1. wurtzite gallium(III) nitride, point defect Be_{Ga}, charge state -1, free-carrier scattering neglected, directionally averaged: HSE06 (partly with r2SCAN force constants) + T-matrix and Boltzmann transport (remark: the same calculation in r2SCAN missed its lab check on dopants that give free carriers; the defect's scattering is probably a little low) number density of defects degrading the 300 K lattice thermal conductivity by 10% 1.7e+19 cm⁻³, number density of defects degrading the 300 K lattice thermal conductivity by 50% 2.9e+20 cm⁻³
2. Ca-Ta co-doped wurtzite GaN with 4.17% Ca and 2.08% Ta on the cation sites, fully relaxed, single Ga45Ca2TaN48 SQS, single domain: DFT (PBEsol) (remark: the same calculation in r2SCAN+rVV10 missed its lab check) piezoelectric coefficient d33 3.5 pm/V, piezoelectric coefficient d31 -1.7 pm/V, piezoelectric coefficient d15 -3.5 pm/V, piezoelectric strain coefficient d33,f of a laterally clamped film, along c 2.46 pm/V
3. c-boron phosphide, point defect Mo_{i}: HSE06 hybrid DFT (remark: a lower state may be missing; less sure for a partly filled d or f shell; a charge may not be stable; this method missed its lab check) (2+/1+) double donor level above the valence band 0.09 eV, (2+/1+) double donor level below the conduction band 1.87 eV
4. SiHCl3 precursor or reactant on a fluorinated monoclinic ZrO2(-111) surface with 18.0 fluorine atoms per nm², non-dissociative adsorption, θ = 0.75 nm⁻²: rev-vdW-DF2//r2SCAN+rVV10 (remark: not checked against measurements; the surface is metastable, as it has a lower form) ΔE_ads (negative means binding) -0.36 eV
5. asymmetric Σ9[1-10](111)/(-1-15) tilt GB of an fcc Cu bicrystal: DFT (PBEsol) (remark: not checked against measurements; a lower structure may exist; may depend on the cell's size) work of separation 2.85 J m⁻²
6. amorphous SiO2 with 4.1 OH per nm², MoCl5 adsorbed on a full inhibitor layer of HCOOH (bound by HCOOH + OH* → CHO2* + H2O; 4.1 per nm²), 1.45 nm² cell: transition-state theory on optB88-vdW//r2SCAN+rVV10 (remark: not checked against measurements; one patch of a glass that a learned potential made; the slab has a lower form; with estimated vibrations) molecular desorption activation energy from the local Arrhenius slope at 400 °C 0.97 eV, log10 of the first-order rate constant for molecular desorption in s⁻¹ at 250 °C 8.2, log10 of the first-order rate constant for molecular desorption in s⁻¹ at 400 °C 10.3, log10 of the first-order rate constant for molecular desorption in s⁻¹ at 550 °C 11.6
7. amorphous InGaZnO4, O atom (bonded to 1 In, 1 Ga and 3 Zn; 3.32 Å from the defect) at an O vacancy holding one H (charge -1; as H on metal; the missing O was bonded to 1 Ga and 3 Zn; nearest metals Zn at 1.8 Å, Zn at 1.9 Å, Zn at 2.0 Å, Ga at 3.0 Å and In at 3.3 Å): HSE06 on r2SCAN geometries (remark: such values missed their lab check; a learned potential made the glass; it may ionize in a larger cell; metals trap two of the electrons, and in HSE06 such forms are almost never as stable as charge +1) C_Q (e²qQ/h) of ¹⁷O 2.83 MHz
8. Pca2₁ HfO2 with 3.12% Cd on cation sites, compensated by vacancies on 1.56% of O sites, zero stress, single Hf31CdO63 SQS, homogeneous polarization switching via Pbcm, O ions crossing the cation planes: r2SCAN+rVV10 average anion displacement relative to the cations 0.685 Å, path-averaged effective charge of an anion -2.03 e
9. W self-diffusion along the Σ3 (110) twist grain boundary in bcc W: DFT (PBEsol) (remark: the same calculation in r2SCAN missed its lab check) vacancy migration barrier along [1-12] (W vacancy) 1.45 eV, vacancy migration barrier along [1-1-1] (W vacancy) 1.26 eV, W self-interstitial migration energy along [1-12] 0.20 eV, W self-interstitial migration energy along [1-1-1] 0.20 eV
10. aqueous cleavage of the Ge-O bond of GeH2(SiH3)-OH (a cluster model of SiGe) by OH⁻, 3 additional explicit H₂O, etchant at 1 mol L⁻¹, associative reaction path: DLPNO-CCSD(T)/CBS//B3LYP-D4 plus ωB97M-V/SMD solvation (remark: this method missed its lab check) Gibbs energy change ΔG for forming the prereaction complex from the separated reactants at 25 °C 12.2 kJ/mol, ΔG_TS1 referenced to the separate reactants (Ge–O bond making and H transfer, T = 25 °C) 49.2 kJ/mol, ΔG(separated reactants → intermediate adduct) at 25 °C 40.5 kJ/mol, G(TS2) − G(separated reactants) for Ge–O bond breaking with H transfer at 25 °C 48.5 kJ/mol, G_rel of the product complex (25 °C, reference: infinitely separated reactants) 14.7 kJ/mol
11. wurtzite AlN with Ca on 16.7% of the cation sites and Zr on 16.7% of the cation sites, (0001) film at +3% biaxial strain, one quasi-random Al32Ca8Zr8N48 cell: r2SCAN+rVV10 ECN of Al 3.8, mean interatomic distance from Al to its bonded neighbors 1.932 Å, ECN of Ca 4.3, mean interatomic distance from Ca to its bonded neighbors 2.318 Å, ECN of Zr 4.0, mean interatomic distance from Zr to its bonded neighbors 2.090 Å
12. [VCl(OH)2(H2O)3] species in an aqueous medium, triplet state, octahedral geometry: B3LYP-D4/C-PCM with 12 explicit outer waters av. V–Cl bond distance 2.485 Å, average V–OH bond length 1.903 Å, mean vanadium–oxygen distance for inner-sphere water ligands 2.124 Å, number of solute–outer water hydrogen bonds with the solute as donor 7, number of H-bonds accepted by the solute from the outer waters 6